When gaseous RuMeF3 (name: trifluoro(methyl)ruthenium) is calculated with binary-encounter-Bethe (BEB) theory on G0W0 levels//ωB97X-D3(BJ) (remark: not checked against measurements; a ground state's spin is unsure), the total electron-impact ionization cross section at 12 eV is 0.122 Å², the total electron-impact ionization cross section at 15 eV is 0.684 Å², the total electron-impact ionization cross section at 20 eV is 2.92 Å², the total electron-impact ionization cross section at 30 eV is 6.57 Å², the total electron-impact ionization cross section at 50 eV is 10.1 Å² and the total electron-impact ionization cross section at 70 eV is 11.4 Å².
We ran binary-encounter-Bethe (BEB) theory on G0W0 levels//ωB97X-D3(BJ) on gaseous TaF5(AsH3) (name: (arsine)pentafluorotantalum) (remark: not checked against measurements) and found that its total electron-impact ionization cross section at 12 eV is 0.00740 Å², its total electron-impact ionization cross section at 15 eV is 0.346 Å², its total electron-impact ionization cross section at 20 eV is 2.84 Å², its total electron-impact ionization cross section at 30 eV is 7.32 Å², its total electron-impact ionization cross section at 50 eV is 11.7 Å² and its total electron-impact ionization cross section at 70 eV is 13.4 Å².
When gaseous CoClBr2 (name: dibromochlorocobalt) is calculated with binary-encounter-Bethe (BEB) theory on G0W0 levels//ωB97X-D3(BJ) (remark: not checked against measurements), the total electron-impact ionization cross section at 12 eV is 0.353 Å², the total electron-impact ionization cross section at 15 eV is 2.52 Å², the total electron-impact ionization cross section at 20 eV is 5.95 Å², the total electron-impact ionization cross section at 30 eV is 10.3 Å², the total electron-impact ionization cross section at 50 eV is 13.7 Å² and the total electron-impact ionization cross section at 70 eV is 14.3 Å².
We ran binary-encounter-Bethe (BEB) theory on G0W0 levels//ωB97X-D3(BJ) on gaseous Ge(GeH3)Cl3 (name: trichloro(germyl)germane) (remark: not checked against measurements) and found that its total electron-impact ionization cross section at 12 eV is 0.218 Å², its total electron-impact ionization cross section at 15 eV is 2.63 Å², its total electron-impact ionization cross section at 20 eV is 7.28 Å², its total electron-impact ionization cross section at 30 eV is 13.3 Å², its total electron-impact ionization cross section at 50 eV is 17.6 Å² and its total electron-impact ionization cross section at 70 eV is 18.0 Å².
When gaseous PH2F (name: fluorophosphine) is calculated with binary-encounter-Bethe (BEB) theory on G0W0 levels//ωB97X-D3(BJ) (remark: not checked against measurements), the total electron-impact ionization cross section at 12 eV is 0.161 Å², the total electron-impact ionization cross section at 15 eV is 0.613 Å², the total electron-impact ionization cross section at 20 eV is 1.60 Å², the total electron-impact ionization cross section at 30 eV is 3.27 Å², the total electron-impact ionization cross section at 50 eV is 4.71 Å² and the total electron-impact ionization cross section at 70 eV is 5.10 Å².
We ran binary-encounter-Bethe (BEB) theory on Hartree-Fock orbitals with an ωB97M-V threshold on gaseous MoO2(NEt2) (name: (diethylamido)dioxomolybdenum) (remark: not checked against measurements) and found that its total electron-impact ionization cross section at 12 eV is 0.492 Å².
We ran binary-encounter-Bethe (BEB) theory on Hartree-Fock orbitals with an ωB97M-V threshold on gaseous InCl2(OEt) (name: dichloro(ethoxo)indium) (remark: not checked against measurements) and found that its total electron-impact ionization cross section at 12 eV is 0.164 Å² and its total electron-impact ionization cross section at 15 eV is 1.53 Å².
When gaseous GeMe3F (name: fluorotrimethylgermane) is calculated with binary-encounter-Bethe (BEB) theory on G0W0 levels//ωB97X-D3(BJ) (remark: not checked against measurements), the total electron-impact ionization cross section at 12 eV is 0.205 Å², the total electron-impact ionization cross section at 15 eV is 1.10 Å², the total electron-impact ionization cross section at 20 eV is 4.24 Å², the total electron-impact ionization cross section at 30 eV is 8.85 Å², the total electron-impact ionization cross section at 50 eV is 12.7 Å² and the total electron-impact ionization cross section at 70 eV is 13.6 Å².